Calculated properties

β-Ga2O3 (C2/m), Li on Ga's site next to Si on Ga's site, in its lowest form at each charge by r2SCAN (remark: not checked against measurements) => lowest principal value of the elastic dipole tensor for q = -1, EF = E_VBM (positive = expansive) -3.6 eV, middle principal elastic dipole moment at charge -1, Fermi level at VBM (sign convention: positive expands the crystal) -2.3 eV, P_max(q = -1, EF = E_VBM), largest eigenvalue of the elastic dipole tensor (positive = expansion) -0.6 eV
clean (0001) surface of β-Si3N4, surface Si atom (bonded to 4 N; 0.2 Å below the adsorbate-free surface's top heavy atom) beside reacted SF6 (split into F2S (on N) and 4 × F (on Si)), adsorption density 0.67 nm⁻² by HSE06 ΔSCF on r2SCAN+rVV10 geometries (remark: its lab check passed, but had no case like this; the surface is metastable, as it has a lower form; other products may be lower) => EB(Si 2p3/2) (adsorbate-free surface E_vac = 0, calibrated to one experimental line) 107.05 eV, Si 2p3/2 core-level shift with respect to the substrate line 0.24 eV
gas-phase ligand exchange Sc(MeCp)3 + Al(CH3)3 → Sc(MeCp)2(CH3) + Al(MeCp)(CH3)2 by ωB97X-D3(BJ) => first reactant's reacting Sc–C bond length 2.50 angstrom, Mayer's bond order for the reacting scandium-carbon bond in the first-listed reactant 1.63, Hirshfeld charge of Sc in the first reactant 0.42 e, internuclear distance of the reacting Al–C bond in the second reactant 1.96 angstrom, Mayer bond order of the reacting Al-C bond in the second reactant 1.05, aluminum partial charge in reactant 2 (Hirshfeld scheme) 0.59 e
ordered Hf0.5Zr0.5O2 (Pc, no. 7), complex formed by a W atom occupying a Hf lattice site and a N atom occupying an O lattice site, atomically ordered alloy, global-minimum geometry for each charge state q by HSE06 (remark: its two charges lie on unlike sites or axes; not checked against measurements) => trap level Et − Ev (-/0) 4.08 eV, pressure dependence of the (0/-1) level above EV, d(ET − EV)/dP -12 meV/GPa, pressure coefficient of EC − ε(0/-1) 22 meV/GPa
chd adsorbed on Pt(111), chd: 1,3-cyclohexadiene by RPBE//rev-vdW-DF2 (remark: the same calculation in rev-vdW-DF2 missed its lab check on binding energies) => ΔG_ads (harmonic approximation, 200 °C, 10 Pa) 0.69 eV, ΔG_ads (harmonic approximation, 300 °C, 10 Pa) 0.99 eV, ΔG_ads (harmonic approximation, 400 °C, 10 Pa) 1.28 eV
amorphous In-Ga-Zn-O (In:Ga:Zn = 3:1:1), O atom (bonded to 1 In, 1 Ga and 1 Zn at 1.82 to 2.16 Å), sample 5, generated by quenching, no defect introduced by r2SCAN with semicore states (remark: such values missed their lab check; a learned potential made the glass; the sign means little, as η is near 1) => C_Q(¹⁷O) 5.43 MHz
CH3N(CH3)CHCH adspecies on the Al termination of NiAl(100) by optB88-vdW//rev-vdW-DF2 (remark: the same calculation in rev-vdW-DF2 missed its lab check) => formation energy E_f with respect to gaseous CH4, NH3 and H2 2.10 eV
Ti (P63/mmc), (11-20) surface, 16.1 Å slab, relaxed in the 1×1 cell, cut between atomic planes 1.47 Å apart by r2SCAN (remark: a lower magnetic state may have been missed; in r2SCAN the structure is unstable, or nearly so, even before it's strained; r2SCAN probably overstates the clean faces' magnetism) => electron work function 3.20 eV; vs experimental value: Ti (hcp, P63/mmc): work function 4.17 eV (298.15 K)
GaAs (F-43m, no. 216), Si on Ga's site at the As core of the perfect 60° dislocation, Burgers vector 1/2⟨110⟩, line along ⟨110⟩, glide plane (111), core structure: glide set, with a 5/7 ring and a single period, one defect per 16.0 Å of line by HSE06 on r2SCAN geometries (remark: the same calculation in r2SCAN missed its lab check in Si; includes the potential of a charged line, which depends on the cell) => Eb to the dislocation (Eb > 0 attractive), EF − E_VBM = 0.17 eV 0.55 eV, Eb to the dislocation (Eb > 0 attractive), EF − E_VBM = 1.08 eV 0.55 eV
amorphous In-Ga-Zn-O (In:Ga:Zn = 3:2:1), In atom (bonded to 6 O at 2.11 to 2.37 Å), sample 6, generated by quenching, no defect introduced by r2SCAN with semicore states (remark: such values missed their lab check, which had only other elements; a learned potential made the glass) => C_Q (e²qQ/h) of ¹¹⁵In 219 MHz
α-cristobalite SiO2(101) with a single-silanol density of 4.9 nm⁻², band of the rock of CH3 bonded to N (the 2nd highest in wavenumber of 3 such; 3 modes per cell) at the reacting site after the step La-O-H* + Hf(NMe2)4 → La-O-Hf(NMe2)3* + HNMe2 (earlier: LaCp3 binds at O-H and loses Cp as CpH, then H2O replaces the grafted group's Cp with OH, releasing CpH (twice)), cell covering 1.6 square nanometres by r2SCAN+rVV10 (remark: not checked against measurements; other bonds also changed, which the equation doesn't show; the product may have lower forms) => IR intensity per cell with the field normal to the surface 4.0 km/mol
Ga/Y co-doped rocksalt AlN with 16.7% Ga and 16.7% Y on the cation sites, fully relaxed, single Al32Ga8Y8N48 SQS by LDA (remark: not checked against measurements) => unit-cell parameter a 4.219 angstrom
sixfold-coordinated site on ScF3(100), ligand transfer F* + SiCl4 → Cl* + SiFCl3, which hands Cl to a top Sc atom (originally bonded to 6 F), simulation cell with a 1.62 nm² cross-section parallel to the surface by ωB97M-V//r2SCAN+rVV10 (remark: not checked against measurements) => energy of adsorption before the reaction step (negative if bound) -0.67 eV, reaction energy at infinite separation of both reactants and products -0.54 eV, energy of the adsorbed products relative to the separated reactants, before desorption -1.19 eV, desorption energy of the volatile product 0.65 eV
gaseous Ir(NH2)3, name: triamidoiridium by binary-encounter-Bethe (BEB) theory on G0W0 levels//ωB97X-D3(BJ) (remark: not checked against measurements) => peak electron-impact TICS 17.4 Å², electron kinetic energy at the ionisation cross-section peak (E_peak) 70 eV
amorphous In-Ga-Zn-O (In:Ga:Zn = 2:1:3), O atom (bonded to 1 In and 2 Zn; to 2 In and 2 Zn without the defect; 2.28 Å from the defect) at an O vacancy holding two H (charge +2; as one H on metal and a hydroxyl; the missing O was bonded to 1 Ga and 3 Zn; nearest metals Zn at 1.9 Å, Zn at 2.0 Å, Zn at 2.3 Å, Ga at 3.1 Å and Zn at 3.4 Å) by r2SCAN (remark: not checked against measurements; a learned potential made the glass; without the cell's charged background, about 0.2 eV higher per unit of positive charge; with the core hole its sign may differ) => initial-state O 1s binding energy relative to the average for oxygen in the defect-free film -0.32 eV, initial-state ΔBE(O 1s) vs. the same atom without the defect 0.02 eV
TiSi2O6 in non-crystalline form, reaction Si-O + H2O → Si-OH + H-O of one molecule with one Si-O bond, one site chosen for a low-lying TS, bond length 1.66 Å, attacked Si neighbors: 4 O, leaving O neighbors: 1 Si + 1 Ti, Si–O–Ti angle: 142° by r2SCAN on r2SCAN+rVV10 geometries (remark: barely checked against measurements; a learned potential made the glass; other bonds change too; probably about 0.2 eV too low, to judge by coupled cluster on molecules; the search is unsure in glasses with a metal) => ΔE‡ relative to the molecule's lowest minimum beside the bond 0.42 eV
O vacancy close to the Si(001)/Al2O3 interface, 0.5 Å into the amorphous Al2O3 from interface 2, the lower (001) face of Si against Al2O3, total charge +1, reaction: H in the O vacancy → the vacancy + H on a nearby anion by r2SCAN + harmonic transition-state theory (remark: one path at one site in one model; the products have a lower arrangement; only H's modes are counted; no tunnelling; not checked against measurements) => hydrogen-to-deuterium isotope effect on the backward reaction rate at 125 °C 4.4, hydrogen-to-deuterium isotope effect on the backward reaction rate at 400 °C 2.5
amorphous InGaZnO4, nearest metal to an H on metal at interstitial H (charge -1) by r2SCAN (remark: such values missed their lab check; a learned potential made the glass; some sites aren't minima in HSE06; some sites include a lasting rearrangement of the glass; most sites probably have a lower form) => arithmetic mean of the unsigned ⁷¹Ga quadrupole couplings C_Q (eQV_zz/h) at 18 such gallium sites 19.4 MHz, minimum absolute ⁷¹Ga quadrupolar coupling constant C_Q among 18 sites where that atom is Ga 6.5 MHz, greatest absolute value of e²qQ/h (C_Q) for ⁷¹Ga among 18 such sites occupied by gallium 36.7 MHz, standard deviation (1σ) of the magnitude of the ⁷¹Ga quadrupolar coupling constant C_Q over 18 sites where that atom is Ga 9.0 MHz, average magnitude of ⁷¹Ga C_Q in GaO_4H_1 environments (8 sites) 21.8 MHz
t-phase ZrO2 (P42/nmc) with 6.25% Nd (cation-site basis) and 1.56% compensating O vacancies (O-site basis), εxx = εyy = -2% referred to the polar phase's (111) plane, this phase's own lowest-energy orientation, one SQS realization, Zr30Nd2O63 by HSE06 on r2SCAN+rVV10 geometries (remark: the same calculation in r2SCAN+rVV10 missed its lab check) => film energy relative to the polar orthorhombic phase (Pca2_1) film -8.9 meV per formula unit
amorphous In-Ga-Zn-O (In:Ga:Zn = 2:1:1), O atom (bonded to 2 In and 1 Ga; to 3 In and 1 Ga without the defect; 3.08 Å from the defect) at an O vacancy holding one H (charge +1; as H on metal; the missing O was bonded to 1 In, 2 Ga and 1 Zn; nearest metals Ga at 1.8 Å, Zn at 1.8 Å, In at 2.2 Å, Ga at 2.9 Å and In at 3.7 Å) by r2SCAN (remark: not checked against measurements; a learned potential made the glass; without the cell's charged background, about 0.2 eV higher per unit of positive charge; with the core hole its sign may differ) => initial-state O 1s binding energy relative to the average for oxygen in the defect-free film 0.02 eV, initial-state ΔBE(O 1s) vs. the same atom without the defect -0.11 eV
Ta2N (P-31m, no. 162), Fe atom occupying a N lattice site, most stable of the symmetry-inequivalent sites by optB86b-vdW on r2SCAN geometries (remark: not checked against measurements) => dissolution energy of Fe with bulk Fe and N2 as reference states 6.10 eV
excess oxygen atom in a-Ru50Zr50, mean of per-cell values, not corrected for tunneling by r2SCAN + harmonic transition-state theory (remark: not checked against measurements; a most stable site has a host atom moved to another place, and a lower one may have been missed; for H in metallic glasses such barriers are mostly above the measured ones; a learned potential made the glass; may be off by several orders of magnitude) => decadic logarithm of the 25 °C diffusion constant in m²/s -42.4, decadic logarithm of the 100 °C diffusion constant in m²/s -35.2, decadic logarithm of the 400 °C diffusion constant in m²/s -22.5
oxygen interstitial close to the amorphous HfO2/amorphous In3GaZn2O8 interface, 5.4 Å from interface 2 in a-In3GaZn2O8, bonded to 2 O for q = +2 and to 2 In + 1 Zn for q = -2 by HSE06 (remark: one site in one model; its depth differs with its charge) => total spin moment in charge state +1 1 Bohr magnetons, shortest bond distance from the O atom, to a neighboring O, charge state +1 1.326 angstrom, atomic charge of O in the intrinsic atomic orbital basis, charge state +1 -0.15 e, largest atomic Hirshfeld spin population, on O, charge state +1 0.64 Bohr magnetons
second intermediate along the aqueous H2O2 oxidation pathway of the In-P bond in In(OH)2(H2O)-PH2, a model cluster for InP, 1 further explicit water, etchant at 1 mol/L, multistep oxidation; at this point: with the bond whole and a new group other than water on the metal after the oxidant has split by ωB97M-V/SMD//B3LYP-D4 => Wiberg bond index (WBI) for the In-P bond to the departing group 0.69, partial charge on the central In from IAO population analysis 1.38 e, IAO atomic charge on the departing P atom 0.86 e